r2SCAN gives Co$_5$Ir$_2$ in R$\bar{3}$m a density of states within about 0.2 eV of the Fermi level of 0.950 states/eV per atom, a spin polarisation near the Fermi level of -61.18 % and a largest spin moment on one atom of 1.977 μB.

optB88-vdW predicts that the (100) face of RuPdSrGe$_2$ in I$\bar{4}$m2 (6.3 Å slab) has a density of states within about 0.2 eV of the Fermi level of 0.582 states/eV per atom.

r2SCAN gives Y$_3$CTe in Cmcm a density of states within about 0.2 eV of the Fermi level of 0.669 states/eV per atom.

r²SCAN+D3(BJ) gives the (110) face of Ag$_8$Y in I4/mmm (12.4 Å slab) a density of states within about 0.2 eV of the Fermi level of 0.433 states/eV per atom.

HSE06 gives the (100) face of InV$_2$ in I4/mmm (4.7 Å slab) a density of states within about 0.2 eV of the Fermi level of 0.508 states/eV per atom.

PBEsol gives the (100) face of Au$_2$Pd$_6$Pt in C2/m (12.5 Å slab) a density of states within about 0.2 eV of the Fermi level of 1.632 states/eV per atom.

r²SCAN+D3(BJ)-ATM gives an ultrathin sheet of PdF$_4$ in Cmce (1-layer) a density of states within about 0.2 eV of the Fermi level of 0.478 states/eV per atom.

HSE06 predicts that the (010) surface of Ta3Nb2C5 in Immm (8.9 Å film) has a density of states within about 0.2 eV of the Fermi level of 0.226 states/eV per atom.

SOGGA predicts that the Au1 Bi2 Te1(11-20) surface in R-3m (6.3 Å film) has a density of states within about 0.2 eV of the Fermi level of 0.494 states/eV per atom.

PBEsol gives the (11$\bar{2}$0) face of GaPt$_2$Mg$_4$Si in P$\bar{6}$m2 (8.6 Å slab) a density of states within about 0.2 eV of the Fermi level of 0.343 states/eV per atom.

r2SCAN gives a thin film exposing the (110) face of Ni$_2$PdFe$_2$Mn (thickness: approx. 7 Å, indexing: ordered cell, substitution: Pt for outermost Mn) a density of states within about 0.2 eV of the Fermi level of 0.789 states/eV per atom, a spin polarisation near the Fermi level of -67.48 % and a largest spin moment on one atom of 3.737 μB.

PBEsol predicts that PdMnTe$_4$ in C2/m has a density of states within about 0.2 eV of the Fermi level of 0.569 states/eV per atom, a spin polarisation near the Fermi level of -20.28 %, a shear modulus (Hill average) of 24.15 GPa, a Young's modulus (Hill average) of 62.65 GPa, a largest spin moment on one atom of 2.772 μB and a Poisson's ratio (Hill average) of 0.297.

mBEEF predicts that Al$_5$ZrSc$_2$ in I4/mmm has a density of states within about 0.2 eV of the Fermi level of 0.485 states/eV per atom.

HSE06 predicts that the (100) face of CoHfGe in Pnma (9.6 Å slab) has a density of states within about 0.2 eV of the Fermi level of 0.348 states/eV per atom.

MS-B86bl gives a (100) film of CaNiCN (about 9 Å thick (on the ordered crystal's own axes)) a density of states within about 0.2 eV of the Fermi level of 0.439 states/eV per atom.

r2SCAN predicts that the (10$\bar{1}$0) face of GaPdLa in P$\bar{6}$2m (12.4 Å slab) has a density of states within about 0.2 eV of the Fermi level of 0.671 states/eV per atom.